## rhombohedral CsO2Y (R-3m), carriers: electrons
PBEsol, with HSE06's band energies results
electron mobility μ_e along the most favorable axis, from full electron–phonon matrix elements: 79 cm² V⁻¹ s⁻¹
basal-plane electron mobility (tetragonal, trigonal or hexagonal crystal): 79 cm² V⁻¹ s⁻¹
electron mobility μ_n parallel to c (tetragonal, trigonal or hexagonal symmetry): 39 cm² V⁻¹ s⁻¹
electron weighted mobility μ_w (mobility × DOS mass^(3/2)): 84 cm² V⁻¹ s⁻¹
electron momentum scattering time: 19 fs
absolute value of the Seebeck coefficient S at n = 10¹⁸ cm⁻³ (n-type, same model): 490 μV/K

## Ag3I5 (C2)
r2SCAN+rVV10 results
calculated Kane energy E_P of the lowest direct interband transition: 1.46 eV

## hexagonal B3IrPt2 (P-6m2)
r2SCAN results
density ρ: 14.87 g cm⁻³
E_coh: 6.24 eV atom⁻¹
density of states at the Fermi energy: 0.196 per eV per atom

## alpha-TiNBr (Pmmn)
r2SCAN with independent particles and rev-vdW-DF2's gap, where absorption reaches 1 per μm results
optical absorption edge taken at α = 1 μm⁻¹: 0.58 eV

## hexagonal InPb2Rh3 (P6/mmm)
r2SCAN+rVV10 results
formation energy from the elements: -0.2 eV atom⁻¹

## rhombohedral yttrium oxybromide (R-3m)
r2SCAN results
vertical energy spacing from the valence band edge to the next band below: 0.00 eV
minimum energy separation to the next conduction band for states near the CBM: 1.42 eV
minimum splitting between the top two valence bands near the VBM: 0.00 eV
direction-averaged effective mass of electrons or holes, whichever is heavier (r2SCAN): 2.08 m_e
r2SCAN ratio of the larger to the smaller of the average electron and hole effective masses: 1.68

## tetragonal HfMgSb (I4/mmm)
r2SCAN results
r.m.s. velocity on the Fermi surface: 6.76 10⁵ m/s
plasma frequency anisotropy ω_p,mid/ω_p,min: 4.3

## trigonal Li6O4 (P3_1)
r2SCAN results
shear modulus of elasticity: 39 GPa
tensile modulus: 98.7 GPa

## monoclinic magnesium iodate (P2_1)
HSE06, of the electrons alone, at long wavelengths results
refractive index anisotropy (Δn): 0.103
index of refraction: 1.767

## BiInS2 (R-3m)
r2SCAN+rVV10 results
average volume per atom: 26 Å³/atom

## cubic H3RhYb (Pm-3m)
r2SCAN results
magnetic moment: 0.0 μ_B/atom

## tetragonal Nd2O5S2Ti2 (I4/mmm)
HSE06, on the structure from r2SCAN, of the electrons alone, at long wavelengths results
index of refraction calculated with HSE06: 2.376
optical birefringence from the HSE06 hybrid functional: 0.001

## rhombohedral S2Sb (R-3m)
r2SCAN results
average volume per atom: 24 Å³/atom

## monoclinic nitryl chloride (P2_1)
optB86b-vdW results
formation energy from the elements: -0.3 eV atom⁻¹

## tetragonal AcSbTe (P4/nmm)
rev-vdW-DF2 results
magnetic moment: 0.0 μ_B/atom

## tetragonal PdPtZn2 (P4/mmm)
PBEsol results
ρ_el-ph (T = 300 K, lowest-resistivity direction): 2.54 uOhm cm
resistivity anisotropy ρ_max/ρ_min: 1.85
electron-phonon resistivity at 77 K in the Ziman approximation: 0.69 uOhm cm
phonon-limited temperature coefficient of resistivity α (300 K): 0.35 % per K
Drude transport lifetime τ_tr at T = 300 K: 27.0 fs
DFT-PBEsol intraband plasma frequency: 7.03 eV

## tetragonal RbSb3Zn4 (P4/mmm)
r2SCAN+rVV10 results
formation energy from the elements: -0.2 eV atom⁻¹

## monoclinic HgPt4S5 (P2/c)
HSE06 with spin-orbit coupling results
minimum direct gap minus fundamental gap from HSE06 with spin-orbit coupling: 0.12 eV
SOC-induced band gap narrowing (HSE06): 0.09 eV

## Zr2Nb5 (I4/mmm)
PBEsol results
logarithmic average phonon frequency ω_log: 11.9 meV
intrinsic London penetration depth: 50 nm
clean-limit coherence length: 14 nm
superconducting gap anisotropy on the Fermi surface: 21 %
λ × mean-squared phonon energy: 312 meV²

## SrCuSi (P63/mmc)
phonons alone in PBEsol, at 300 K results
electron λ_mfp(300 K): 6.3 nm

## hexagonal HgSnYb (P6_3mc)
phonons alone in r2SCAN, at 300 K results
electron mean free path λ at 300 K (r2SCAN): 13.4 nm

## tetragonal BaGa2Po4 (I422)
r2SCAN+rVV10 results
magnetic moment: 0.0 μ_B/atom

## trigonal NaS5ScZn3 (P-3m1), temperature: 300
Boltzmann equation in r2SCAN results
average lattice thermal conductivity at 300 K from the Boltzmann transport equation with r2SCAN: 6.25 W/(m K)

## hexagonal CsTe2Y (P6_3/mmc)
r2SCAN+rVV10 results
electron effective mass m*: 0.49 m_e